Formula, Space group, Method, Heat of formation [eV atom⁻¹]
Rb3ScCl6, Fm-3m, DFT (r2SCAN), -2.3
Y3C2, C2/m, DFT (r2SCAN), -0.4
antifluorite Mg2C, -, DFT (r2SCAN), 0.2
CaNi4As3, P4/mmm, DFT (r2SCAN), -0.5